{"compound": "MoHfS4", "system": "sheet", "method": "DFT (LDA)", "work function [eV]": 6.40}
{"compound": "PtSeTe", "system": "two-dimensional structure, +1% in-plane biaxial strain", "method": "PBE+D3(BJ)", "remark": "doubtful", "work function [eV]": 4.98}
{"compound": "MoReS3Se", "system": "two-dimensional structure", "method": "DFT-PBE", "remark": "doubtful", "work function [eV]": 4.19}
{"compound": "carbon (C)", "system": "two-dimensional structure", "method": "DFT (r2SCAN)", "work function [eV]": 4.27}
{"compound": "MoReSe3S", "system": "two-dimensional structure, uniaxial strain ε_xx = +2.4%, x ∥ shortest lattice vector", "method": "MS2", "work function [eV]": 4.30}
{"compound": "tantalum molybdenum selenide (Ta3MoSe8)", "system": "two-dimensional structure", "method": "DFT (LDA)", "work function [eV]": 5.00}
{"compound": "TaSnTe4", "system": "sheet", "method": "DFT-PBEsol", "work function [eV]": 4.96}
{"compound": "molybdenum rhenium sulfide (MoReS4)", "system": "two-dimensional structure, +0.8% in-plane biaxial strain", "method": "DFT-PBE", "work function [eV]": 4.47}
{"compound": "Mn2FeO6", "system": "sheet", "method": "DFT-PBEsol", "remark": "not the ground state", "work function [eV]": 7.16}
{"compound": "CuO", "system": "sheet", "method": "DFT (LDA)", "work function [eV]": 5.70}
{"compound": "NbWS2Se2", "system": "two-dimensional structure, +0.75% in-plane biaxial strain", "method": "DFT (LDA)", "work function [eV]": 5.93}
{"compound": "palladium niobium telluride (PdNb2Te6)", "system": "two-dimensional structure, +0.75% in-plane biaxial strain", "method": "DFT (r2SCAN)", "work function [eV]": 4.89}
{"compound": "Ge", "system": "sheet", "method": "DFT (LDA)", "remark": "doubtful", "work function [eV]": 4.73}
{"compound": "HfZrSe2Te2", "system": "two-dimensional structure", "method": "DFT-PBEsol", "work function [eV]": 5.02}
{"compound": "vanadium diselenide (VSe2)", "system": "two-dimensional structure", "method": "hybrid DFT (HSE06)", "remark": "doubtful: this k-mesh is coarse for a metal", "work function [eV]": 4.91}
{"compound": "ordered Hf0.5Zr0.5Se2", "system": "two-dimensional structure, same cell size and shape as HfZrS4", "method": "DFT-PBEsol", "remark": "doubtful", "work function [eV]": 5.17}